Q: What does HISS give for Sc4AsTeSe3 (P1) (P1 order) (remark: doubtful: it includes the strain energy of another functional's geometry)?
A: The total-energy difference E − E(ordered Cm) is -6.353 meV per atom.

Task: estimate the B1WC result for BiSbS4 (P1) (P1 order with 60% unlike pairs) (remark: doubtful: it includes the strain energy of another functional's geometry).
Answer: total-energy difference E − E(ordered Cm) 1.850 meV per atom

Q: What does HSE06 give for Ga2Al2N2PAs (No. 6) (remark: doubtful: it includes the strain energy of another functional's geometry)?
A: The total-energy difference E − E(ordered Cm) is -0.236 meV per atom.

Q: What does r²SCAN+D3(BJ) give for Sn2S3Se (Pm)?
A: The total-energy difference E − E(ordered Cm) is -0.091 meV per atom.

Q: What does vdW-DF-C09 give for HgCu2GeSe3Te (No. 40) (remark: doubtful: it includes the strain energy of another functional's geometry)?
A: The total-energy difference E − E(ordered Cm) is 6.163 meV per atom.

Q: What does r²SCAN+D3(BJ) give for ordered SiS1.5Se0.5 (No. 2) (ordered, space group P-1, 0% unlike pairs)?
A: The total-energy difference E − E(ordered Cm) is -1.797 meV per atom.

Q: What does PET-OMAD-S+D3(BJ) (machine-learned potential) give for ZnCd2Mg2S5 (No. 1) (ordered, space group P1, 50% unlike pairs)?
A: The total-energy difference E − E(ordered Cm) is 1.661 meV per atom.

Task: estimate the HSE06 result for Ag3AuSb4Te4 (P-1) (P-1 order with 50% unlike pairs) (remark: doubtful: it includes the strain energy of another functional's geometry).
Answer: total-energy difference E − E(ordered Cm) -0.979 meV per atom

Q: What does HSE06 give for Sn2GeTeSe3 (No. 1) (ordered, space group P1, 46% unlike pairs) (remark: doubtful: it includes the strain energy of another functional's geometry)?
A: The total-energy difference E − E(ordered Cm) is -11.19 meV per atom.

Task: estimate the SOGGA11-X result for CdNa2SiSeS3 (No. 36) (remark: doubtful: it includes the strain energy of another functional's geometry).
Answer: total-energy difference E − E(ordered Cm) -2.398 meV per atom

Q: What does PET-MAD-S 1.6 (machine-learned potential) give for ordered Hf0.25Zr0.75Si2 (No. 6)?
A: The total-energy difference E − E(ordered Cm) is -0.286 meV per atom.

Task: estimate the BLYP result for ZrTeSe (No. 1) (ordered, space group P1, 58% unlike pairs) (remark: doubtful: it includes the strain energy of another functional's geometry).
Answer: total-energy difference E − E(ordered Cm) -29.10 meV per atom

Q: What does BEEF-vdW give for Y2Au2ZnHg2 (P-1) (P-1 order with 75% unlike pairs) (remark: doubtful: it includes the strain energy of another functional's geometry)?
A: The total-energy difference E − E(ordered Cm) is -0.170 meV per atom.

Task: estimate the optB88-vdW result for CdAg2GeS3Te (No. 7) (remark: doubtful: it includes the strain energy of another functional's geometry).
Answer: total-energy difference E − E(ordered Cm) 3.598 meV per atom

Task: estimate the HSE12 result for CuCdGaS3 (Cm) (P1 order with 57% unlike pairs) (remark: doubtful: it includes the strain energy of another functional's geometry).
Answer: total-energy difference E − E(ordered Cm) 11.25 meV per atom

Q: What does HSE12s give for NiPdRu2SiGe3 (No. 1) (ordered, space group P1, 50% unlike pairs) (remark: doubtful: it includes the strain energy of another functional's geometry)?
A: The total-energy difference E − E(ordered Cm) is -0.485 meV per atom.

Task: estimate the PET-OMAD-S (machine-learned potential) result for InCdLiTe2Se (No. 1) (ordered, space group P1, 50% unlike pairs).
Answer: total-energy difference E − E(ordered Cm) 25.23 meV per atom

Q: What does r²SCAN-L give for PdPtSe3S (No. 2) (ordered, space group P-1, 42% unlike pairs) (remark: doubtful: it includes the strain energy of another functional's geometry)?
A: The total-energy difference E − E(ordered Cm) is 1.512 meV per atom.

Task: estimate the PBEsol result for Hg2Zn2Cd2S3Se3 (No. 1) (ordered, space group P1, 50% unlike pairs).
Answer: total-energy difference E − E(ordered Cm) -0.758 meV per atom

Q: What does r2SCAN give for Pt2Ta3ZrGe4 (No. 1) (ordered, space group P1, 50% unlike pairs) (remark: doubtful: the cell's symmetry or starting geometry may have kept it from a lower structure)?
A: The total-energy difference E − E(ordered Cm) is 11.64 meV per atom.

Q: What does LDA give for ordered GeSe0.25S0.75 (No. 6) (ordered, space group Pm, 33% unlike pairs) (remark: doubtful: it includes the strain energy of another functional's geometry)?
A: The total-energy difference E − E(ordered Cm) is -0.080 meV per atom.

Q: What does SevenNet-l3i5 (machine-learned potential) give for Zn3CaO4 (No. 8) (ordered, space group P1, 46% unlike pairs) (remark: doubtful: a label or description may not fit the structure that was computed)?
A: The total-energy difference E − E(ordered Cm) is -18.01 meV per atom.

Q: What does LDA give for Y4N2STeSe (P-1) (P-1 order with 80% unlike pairs) (remark: doubtful: it includes the strain energy of another functional's geometry)?
A: The total-energy difference E − E(ordered Cm) is 1.840 meV per atom.

Task: estimate the HSE06 result for PdCo3Fe (No. 2) (ordered, space group P-1, 75% unlike pairs) (remark: doubtful: it includes the strain energy of another functional's geometry).
Answer: total-energy difference E − E(ordered Cm) 1.251 meV per atom

Q: What does AM05 give for TaCu2LiSeS3 (No. 5) (remark: doubtful: it includes the strain energy of another functional's geometry)?
A: The total-energy difference E − E(ordered Cm) is 1.038 meV per atom.

Task: estimate the revTPSS result for VSrSbO6 (No. 2) (ordered, space group P-1, 67% unlike pairs) (remark: doubtful: it includes the strain energy of another functional's geometry).
Answer: total-energy difference E − E(ordered Cm) -2.962 meV per atom

Task: estimate the SCAN result for NbAlSc2O7 (No. 12) (ordered, space group C2/m, 100% unlike pairs) (remark: doubtful: it includes the strain energy of another functional's geometry).
Answer: total-energy difference E − E(ordered Cm) 8.598 meV per atom

Task: estimate the PBEsol result for K3NbO2SeS (Cmm2).
Answer: total-energy difference E − E(ordered Cm) 1.553 meV per atom

Q: What does r2SCAN give for Li2HgGeS3Se (Cc)?
A: The total-energy difference E − E(ordered Cm) is 9.014 meV per atom.

Task: estimate the PBEsol result for Ag2HgSnS3Se (P1).
Answer: total-energy difference E − E(ordered Cm) -3.223 meV per atom

Task: estimate the HSEsol result for Ni5PtPdCo2 (No. 2) (ordered, space group P-1, 100% unlike pairs) (remark: doubtful: it includes the strain energy of another functional's geometry).
Answer: total-energy difference E − E(ordered Cm) -4.698 meV per atom

Q: What does r²SCANh give for AlIn4P3SbAs (No. 9) (ordered, space group P1, 100% unlike pairs) (remark: doubtful: it includes the strain energy of another functional's geometry)?
A: The total-energy difference E − E(ordered Cm) is 0.427 meV per atom.